First-principles data

N₂O adsorbed at the fluorinated (1̄11) face of monoclinic HfO₂, 18.3 F per square nanometre (0.76 intact molecules per nm²) was studied in HSE06-D3//r²SCAN+rVV10 (remark: not checked against measurements; the surface is metastable, as it has a lower form), where its adsorption energy E_ads (negative = exothermic) equals -0.31 eV.
Au₂TiAl (#225) (r2SCAN-relaxed structure) was studied in r²SCAN + spin-orbit coupling + Boltzmann transport with a constant mean free path (remark: the same calculation in r2SCAN missed its lab check; the lattice has imaginary phonons at 295 K in one or more functionals), where its initial slope dρ_H/dB of the ordinary Hall resistivity at 295 K (negative if electron-like) equals -3.88 ×10⁻¹⁰ m³/C.
Within RPBE//rev-vdW-DF2, HCHO on the silicon-terminated PtSi(011) surface, Miller index referred to axes b < a < c (remark: the same calculation in rev-vdW-DF2 missed its lab check on binding energies) is found to have a Gibbs free energy change on adsorption (harmonic) at 200 °C and 10 Pa of -0.18 eV, a Gibbs free energy change on adsorption (harmonic) at 300 °C and 10 Pa of 0.08 eV and a Gibbs free energy change on adsorption (harmonic) at 400 °C and 10 Pa of 0.34 eV.
Within PBE0-D3(BJ), the gas-phase reaction Al(tBu)3 + HF → Al(tBu)2F + isobutane is found to have a transition-state imaginary wavenumber (magnitude) of 284 1/cm, a RTS(F-H) for bond breaking of 1.006 Å, a RTS(Al-C) for bond breaking of 2.098 Å, a RTS(C-H) for bond formation of 1.728 Å and a RTS(Al-F) for bond formation of 2.045 Å.
Within r²SCAN-D4/SMD//B3LYP-D4, the aqueous reaction H3PO4 + Y(OH)2(OY(OH)2(H2O))(H2O) → Y(OH)2(OP(O)(OH)2)(H2O) + Y(OH)3(H2O) (un-ionized molecules at 1 M in pure water, without explicit solvation) (remark: checked against only a few measurements) is found to have a reaction free energy at 25 °C of -31.8 kJ/mol.
the second transition state in the aqueous cleavage of the Si-O bond of Si(OSiH3)F2-OSiH3 (a cluster model of SiO2) by HF2⁻ with NH4⁺ (3 further explicit waters, etchant at 1 mol/L, its parts already together, associative path; at this point: Si-F forms and 3 H transfers) was studied in B3LYP-D4/C-PCM, where its Si–O_LG distance (LG: leaving group) equals 1.722 Å, its magnitude of the imaginary wavenumber equals 142 1/cm, its Si-F distance (forming bond) equals 2.377 Å and its attack angle relative to the bond to the leaving group equals 82 deg.
Within HSE06 on r²SCAN geometries, a Ga atom (bonded to 4 O; 3.91 Å from the defect) at an O vacancy holding one H (charge +1; as H on metal; the missing O was bonded to 2 In, 1 Ga and 1 Zn; nearest metals Ga at 1.8 Å, In at 2.2 Å, In at 2.6 Å, Zn at 3.6 Å and Zn at 3.7 Å) in InGaZnO₄ in a low-density amorphous state at 5.53 g/cm³ (remark: such values missed their lab check; a learned potential made the glass; includes a lasting rearrangement of the glass) is found to have a ⁷¹Ga C_Q of 24.2 MHz.
A Si atom (bonded to 2 O at 1.64 to 1.66 Å and 2 Si at 2.42 to 2.45 Å; 0.7 Å from the defect's centre; at the interface) at a Si vacancy (charge -2; 0.6 Å into the Si from the interface) in a stack of Si4O5N2 on Si(001) was studied in r²SCAN ΔSCF on HSE06 geometries (remark: atoms' shifts narrowly missed their lab check; one small model of the interface; atoms move off their sites; the frozen core made Si's shifts 12% too large in test molecules), where its Si 2p core-level shift relative to the same atom in the defect-free structure equals 1.14 eV.
An O atom (bonded to 3 In and 1 Zn at 1.87 to 2.44 Å) in non-crystalline In–Ga–Zn oxide with [In]:[Ga]:[Zn] = 4:1:1 (defect-free quenched configuration #1) was studied in LAK on r²SCAN geometries (remark: such values missed their lab check; a learned potential made the glass), where its C_Q (e²qQ/h) of ¹⁷O equals 2.42 MHz.
The reaction [C6H5N]H* + HfCl4 → [C6H5N]HfCl3* + HCl at a full inhibitor layer of aniline (bound by aniline → C6H6N* + H*; 1.4 per nm²), less one molecule per cell, on dried non-crystalline SiO₂ featuring exposed, strained Si sites and free OH groups at an areal density of 1.4 nm⁻² (1.45 nm² supercell, gas pressure 10 Pa) was studied in transition-state theory on ωB97M-V//r²SCAN+rVV10 (remark: not checked against measurements; an unconfirmed saddle; one patch of a glass that a learned potential made; the slab has a lower form; with estimated vibrations), where its base-10 logarithm of the per-site net rate in s⁻¹ at 150 °C, assuming no competing reactions equals -9.4, its base-10 logarithm of the per-site net rate in s⁻¹ at 250 °C, assuming no competing reactions equals -5.5 and its base-10 logarithm of the per-site net rate in s⁻¹ at 350 °C, assuming no competing reactions equals -4.4.
Within LAK on r²SCAN geometries, an O atom (bonded to 2 In and 1 Ga; 3.24 Å from the defect) at an O vacancy (charge 0; the missing O was bonded to 1 In, 1 Ga and 1 Zn; nearest metals Ga at 1.4 Å, In at 1.8 Å, Zn at 2.0 Å, In at 3.6 Å and In at 3.8 Å) in non-crystalline In–Ga–Zn oxide with [In]:[Ga]:[Zn] = 2:1:1 (remark: such values missed their lab check; a learned potential made the glass) is found to have a C_Q (e²qQ/h) of ¹⁷O of 4.47 MHz.
the elementary step CHCHCHCHCCHC* + * → CCHCHCHCCHC* + H* on Ni(111) was studied in harmonic transition-state theory on r²SCAN+rVV10//rev-vdW-DF2 (remark: the same calculation in rev-vdW-DF2 missed its lab check on barriers), where its log10 of the forward rate coefficient in s⁻¹ at 200 °C equals 8.9, its log10 of the forward rate coefficient in s⁻¹ at 300 °C equals 9.7, its log10 of the forward rate coefficient in s⁻¹ at 400 °C equals 10.3 and its log10 of the backward rate constant in site⁻¹ s⁻¹ at 300 °C and unit coverages equals 8.3.
Within ωB97M-V//r²SCAN+rVV10, the reaction Zr* + 4 F* + Al(CH3)3(g) → Zr vacancy + ZrF3(CH3)(g) + AlF(CH3)2(g) at a top Zr atom (originally bonded to 6 F) on amorphous ZrF₄ (1.39 nm^2 surface supercell) (remark: r2SCAN+rVV10 missed its lab check on which materials etch; one site of one small amorphous model) is found to have an overall energy of reaction per atom etched of 3.19 eV.
Within RPBE-D3//r²SCAN+rVV10, HfCp(NMe2)3 adsorbed on bare rutile TiO2(110) (0.87 intact molecules per nm²) (remark: not checked against measurements; depends on the slab's thickness; at best metastable, as a reacted form is lower in r2SCAN+rVV10) is found to have an adsorption energy E_ads (negative = exothermic) of -1.23 eV.
The reaction O-[C4H12NSi]* + Hf(NMe2)4 → O-Hf(NMe2)3* + [C4H12NSi]NMe2 (Hf(NMe2)4 = tetrakis(dimethylamido)hafnium) at a full inhibitor layer of bis(dimethylamino)dimethylsilane (bound by SiMe2(NMe2)2 + H* → SiC4H12N* + C2H7N; 1.8 per nm²), less one molecule per cell, on a-Al₂O₃ (7.2 OH/nm²) (1.11 nm² supercell, gas pressure 10 Pa) was studied in transition-state theory on ωB97M-V//r²SCAN+rVV10 (remark: not checked against measurements; crowded by its periodic images; from a constrained structure, not a true saddle; one patch of a glass that a learned potential made; the slab has a lower form; with estimated vibrations), where its log10[k(250 °C)/s⁻¹] for the adsorbed precursor state reacting equals -0.4.
An O atom (bonded to 3 In; 3.40 Å from the defect) at interstitial H (charge -1; as H on metal; nearest metals In at 1.9 Å, In at 2.0 Å, In at 2.7 Å, In at 2.9 Å and In at 3.4 Å) in a-InZnO (In:Zn = 5:1) was studied in HSE06 on r²SCAN geometries (remark: such values missed their lab check; a learned potential made the glass; usually not the lowest form at this charge; includes a lasting rearrangement of the glass), where its C_Q (e²qQ/h) of ¹⁷O equals 5.78 MHz.
Within DFT-PBEsol, Al migration by the vacancy mechanism in Cu (Fm-3m) (path: the lowest for long-range travel, on Cu's site, paired with a vacancy of Cu) (remark: a rival form or path lies close; this method missed its lab check) is found to have a migration barrier at a hydrostatic volumetric strain of -1.5% of 0.802 eV, a migration barrier at a hydrostatic volumetric strain of +1.5% of 0.753 eV, an activation energy for migration in the most favorable orientation, (111) biaxial strain of -2% of 0.816 eV, an activation energy for migration in the most favorable orientation, (111) biaxial strain of +2% of 0.721 eV, a minimum hopping barrier among orientations at ε = -1% under uniaxial stress σ ∥ [100] of 0.751 eV and a minimum hopping barrier among orientations at ε = +1% under uniaxial stress σ ∥ [100] of 0.723 eV.
Within LC-ωPBE-D3(BJ)/SMD//B3LYP-D4 with no outer waters, [Cu(H₂O)₆]²⁺ + C₂H₃O₂⁻ = [Cu(C₂H₃O₂)(H₂O)₅]⁺ + H₂O (aqueous) (ligand, in any protonation state: acetate) (remark: the same calculation in ωB97M-V/SMD missed its lab check; the method's mean absolute error on like measurements is 8.8 log units) is found to have a binding constant expressed as log10 K at 25 °C of 10.6.
the 180° domain wall on (010) in polar orthorhombic (Pca21) Hf0.821Ce0.179O2 (with the tetragonal pattern reversed and the polar layers in register, which is locally Pbca, one random arrangement of 168 sites) was studied in r²SCAN+rVV10, where its mean Hf bond length in the bulk-like region of a domain equals 2.153 Å, its mean Ce bond length in the bulk-like region of a domain equals 2.291 Å and its average bond length of Hf at the domain wall equals 2.149 Å.
Within unimolecular rate theory on ωB97M-V//PBE0-D3(BJ), gaseous Sc(Me-amd)Cp2 (10 Pa in 100 Pa of N2, Me-amd: N,N'-dimethylacetamidinate) (remark: this method missed its lab check on main-group rates; faster routes may be missing) is found to have a log₁₀ k_uni,tot (s⁻¹), upper bound for one-step decomposition at T = 100 °C of -21.8, a log₁₀ k_uni,tot (s⁻¹), upper bound for one-step decomposition at T = 200 °C of -14.4, a log₁₀ k_uni,tot (s⁻¹), upper bound for one-step decomposition at T = 300 °C of -9.5, a log₁₀ k_uni,tot (s⁻¹), upper bound for one-step decomposition at T = 400 °C of -6.1 and a lower bound on the temperature at which the total one-step unimolecular decomposition rate reaches 0.01 s⁻¹ of 575 °C.
a rutile TiO₂/ZrO₂ (100) superlattice (2 and 1 cation planes in turn, stress-free, space group Pnn2, the ideal rutile cell's axes) was studied in DFT-PBEsol (remark: not checked against measurements; the rutile cell can't hold a distortion that may lower it; undoped rutile TiO2 comes out much too soft), where its site-averaged Ti polar displacement δa equals 0.000 Å, its average polar displacement of Ti along b equals 0.000 Å and its site-averaged Ti polar displacement δc equals 0.189 Å.
Within optB88-vdW//rev-vdW-DF2, the reaction CH3C* + O* → CH2C* + OH* on Pt(111) (remark: the same calculation in rev-vdW-DF2 missed its lab check) is found to have an E_act vs. separately adsorbed reactants of 1.56 eV.
Within r²SCAN+rVV10, Cu_6/4H-SiC(0001) with each topmost Si atom capped by one H (remark: this method missed its lab check; reactions weren't searched for, so a lower one may exist) is found to have an energy of a surface-bond-breaking form relative to the ground-state intact form of -1.52 eV.
rutile TiO₂ with 2 Ti replaced by Al and 2 interstitial lithium in a supercell of 8 formula units (lowest in energy of the arrangements tried, cell shape and volume relaxed, space group C2) was studied in DFT-PBEsol (remark: not checked against measurements), where its minimum Γ-point optical phonon wavenumber (26-atom cell, without LO/TO splitting) equals 99 1/cm and its highest Γ-point optical phonon frequency (26-atom cell, without LO-TO splitting) equals 805 1/cm.